When YScAlN3 in C2/m is calculated with DFT-PBE, the hole effective mass (harmonic mean over directions) is 0.425 mₑ.